{"formula": "LaY (11-20) surface", "sg": "P-6m2", "case": "d_slab = 7.1 Å", "xc": "vdW-DF-C09", "workfunction [eV]": 2.19}
{"formula": "ScVAs2Br2", "sg": "Pm", "case": "2D sheet, number of layers: 1", "xc": "PBE+D3(BJ)", "average nearest-neighbor distance [Å]": 2.502, "out-of-plane distance between the outermost atoms [Å]": 3.405, "lattice parameter a [Å]": 3.554, "b [Å]": 6.333}
{"formula": "Al5InTe3Se3", "case": "2D sheet", "xc": "r2SCAN", "average nearest-neighbor distance [Å]": 2.536, "out-of-plane distance between the outermost atoms [Å]": 5.233, "lattice parameter a [Å]": 3.973, "b [Å]": 20.61, "average distance d_avg from In to the 4 nearest atoms [Å]": 2.666, "average distance d_avg from Al to the 4 nearest atoms [Å]": 2.588}
{"formula": "BiSbSTe2", "case": "2D sheet", "xc": "SCAN", "remark": "doubtful", "hole effective mass mh* harmonically averaged over directions [m₀]": 0.428}
{"formula": "BAlAsSb", "sg": "Pmm2", "case": "neutral Va_{As}, 32 atoms per supercell", "xc": "PBEsol", "avg. 1NN radial relaxation around the defect (+ outward, − inward) [Å]": -0.584, "maximum host-atom displacement Δr_max [Å]": 2.212}
{"formula": "ZrWC2", "case": "(11-20) slab, slab thickness of about 9 Å, indexed in the ordered cell, W atoms nearest the surface replaced with Ti", "xc": "r2SCAN", "electronic DOS in a window of about ±0.2 eV centered on the Fermi energy [states/eV per atom]": 0.325, "maximum local spin moment [Bohr magnetons]": 0.000}
{"formula": "AuCuSn2 (11-20) surface", "sg": "P-3m1", "case": "d_slab = 8.6 Å", "xc": "LDA", "remark": "doubtful: it includes the strain energy of another functional's geometry", "γ_surf [J/m²]": 1.12}
{"formula": "Hf3Ge2 (100) surface", "sg": "P4/mbm", "case": "d_slab = 7.1 Å", "xc": "PET-OMAD-S (machine-learned potential)", "γ_surf [J/m²]": 2.16}
{"formula": "RbBSe3 (010) surface", "sg": "P2_1/c", "case": "d_slab = 18.4 Å", "xc": "MS2", "conduction band minimum below the vacuum level [eV]": 1.86}
{"formula": "ordered In0.2Ga0.4Al0.4As", "sg": "Cm", "xc": "PET-OMAD-S (machine-learned potential)", "enthalpy of formation [eV/atom]": -0.33}
{"formula": "InAl3Ga2N6", "sg": "Cm", "xc": "r²SCAN+D3(BJ)", "remark": "doubtful: it includes the strain energy of another functional's geometry", "ΔE_mix vs. Cm InGa5N6 and Cm InAl5N6 [meV atom⁻¹]": 1.250}
{"formula": "Ga2NAs", "sg": "P3m1", "case": "(11-20) surface, 7.3 Å film", "xc": "PBE+D3(BJ)", "conduction band minimum below the vacuum level [eV]": 4.43}
{"formula": "ordered InAs0.5Sb0.5 (100) surface", "sg": "Pmn2_1", "case": "d_slab = 9.1 Å", "xc": "PBE", "γ_surf [J/m²]": 0.37}
{"formula": "ordered In0.8Ga0.2As0.4Sb0.6 (11-20) surface", "sg": "R3m", "case": "d_slab = 9.0 Å", "xc": "revPBE+D3(BJ)", "conduction band minimum below the vacuum level [eV]": 3.93}
{"formula": "ordered Hf0.5Zr0.5O2", "sg": "P2_1/c", "xc": "PBEsol", "calculated minimum direct band gap [eV]": 3.675}
{"formula": "In2NAs", "sg": "P-4m2", "case": "Si_{As}, substituted fraction x = 1/8", "xc": "PBE+D3(BJ)", "electronic DOS in a window of about ±0.4 eV centered on the Fermi energy [states/eV per atom]": 0.235}